Computed values

formula & space group & system & functional & remark & result & measured \\
\hline
ordered Zr0.5Ti0.5O2 & I-4m2 & - & PBE & - & density 4.301 g/cm³; mean distance to the nearest neighbour 1.999 Å; mean distance from Zr to its 6 nearest neighbours 2.085 Å & Zr0.5Ti0.5O2 (orthorhombic, Pbcn): density = 5.15 g/cm³ (theoretical density from unit cell) \\
Y3Sb2P & Immm & - & LDA & - & volume 25.6 Å³/atom & - \\
AgCu & P3m1 & (11-20) surface, 6.9 Å film & PET-OMat-S (machine-learned potential) & - & surface energy 1.00 J/m2 & - \\
α-Ge (110) surface & - & 14.3 Å thick hydrogen-passivated film & PBE & - & electron affinity 3.92 eV & - \\
PtSeTe & Cm & Br substituting for Te (site 1 of 3), 1 in 9 & PBEsol & - & substitution energy 0.35 eV & - \\
ordered In0.5Al0.5N (110) surface & I-42d & 4.9 Å thick film & BLYP & - & ionization energy 4.78 eV & - \\
RuZrSr2O6 & I4/m & neutral vacant Sr site (Va_{Sr}), 30-atom cell, μi = μi(pure element) & MACE-MPA-0 (machine-learned potential) & - & defect formation energy 5.42 eV & - \\
ordered InP0.5As0.5 (110) surface & I-42d & 6.3 Å thick film & PBE+D3(BJ) & - & calculated band gap 0.51 eV & - \\
CdTeMoO6 & P-421m & nanosheet, 2L & rev-vdW-DF2 & - & electron affinity 5.17 eV & - \\
Al12MoWZr2 & Pmmm & - & PBEsol & - & density of states within about 0.4 eV of the Fermi level 0.349 states/eV per atom & - \\
Ti4CN3 (010) surface & C2/m & 4.5 Å thick film & LDA & - & work function 3.79 eV & - \\
GaAlLu2O6 & R3 & - & PBE & - & density 7.843 g/cm³; mean distance to the nearest neighbour 2.008 Å; mean distance from Al to its 6 nearest neighbours 1.978 Å; mean distance from Ga to its 6 nearest neighbours 2.085 Å & - \\
ZnCd4Se4S & Cm & - & MS2 & doubtful: it includes the strain energy of another functional's geometry & energy of mixing from Cd4ZnS5 and Cd4ZnSe5 in the Cm structure 6.738 meV/atom & - \\
TaNbC2 & R-3m & (010) surface, 9.4 Å film & PBEsol & - & surface energy 3.48 J/m2 & - \\
VCu3Se3S & R3m & - & PBE & - & bulk modulus 37 GPa & - \\
3R-NbSe2 & R3m & sheet, 3 layers & PBE+D3(BJ) & - & cleavage energy 0.64 J/m2 & - \\
Sc2MgS4 & I41/amd & Pb-on-Sc substitution (Pb_{Sc}), 1-in-8 replacement & r2SCAN & - & substitution energy 5.24 eV & - \\
CdZnSiO4 & Imma & - & r2SCAN & - & calculated band gap 2.26 eV & - \\
1T-HfS2 & P-3m1 & nanosheet, 4L & LDA & - & ionization energy 6.48 eV & - \\
K2CdZnBi2 & P-6m2 & (11-20) surface, 9.6 Å film & PBE & - & ionization energy 3.76 eV & - \\
PtNi & - & (110) surface slab, ≈12-Å-thick layer, film plane {100} in the underlying cubic frame, outermost Pt exchanged for Cu & PBEsol & - & work function 4.80 eV & - \\
marcasite-type RuAs2 (100) surface & Pnnm & 13.6 Å thick film & PBEsol & - & mean distance to the nearest neighbour 2.404 Å; distance between the film's outermost nuclei 12.73 Å; shortest distance between two atoms 2.358 Å & - \\
ordered GaP0.5Sb0.5 (11-20) surface & P3m1 & 4.1 Å thick film & PBE & - & electron affinity 3.61 eV & - \\
ordered Sc0.6Ga0.4N (100) surface & C2/m & 7.0 Å thick film & LDA & - & mean distance to the nearest neighbour 2.016 Å; distance between the film's outermost nuclei 6.218 Å; shortest distance between two atoms 1.917 Å & - \\
MnS2 (001) surface & Pa-3 & 8.2 Å thick film & PBEsol & doubtful & work function 4.74 eV & - \\
orthorhombic NiGe (001) surface & - & 11.5 Å thick film & PBEsol & - & work function 4.45 eV & - \\
ordered GaP0.5As0.5 (11-20) surface & R3m & 7.8 Å thick film & PBE & - & electron affinity 3.92 eV & - \\
NiTiSi2 & P4/mmm & - & PBEsol & - & lattice constant a 3.770 Å; lattice constant c 3.500 Å & - \\
wurtzite ZnSe & P63mc & Fe substituting for Zn, under +2% of biaxial strain in the (0001) plane, 5.56% Fe & HSE06 & - & calculated gap between filled and empty levels 2.147 eV; net spin moment of the cell 4 μB; largest spin moment on one atom 3.547 μB & - \\
NbSiC2 & P3m1 & neutral vacant C site (Va_{C}) (next to 4 Nb), 32-atom cell, μi = μi(pure element) & PET-OMAD-S (machine-learned potential) & - & defect formation energy 0.63 eV & - \\
Cr3S4-type Co3Se4 & - & - & rSCAN & - & net moment 0.24 μB/atom & - \\
W3Ge2Si4 & C2/m & - & PET-OMAD-S (machine-learned potential) & - & volume 13.9 Å³/atom & - \\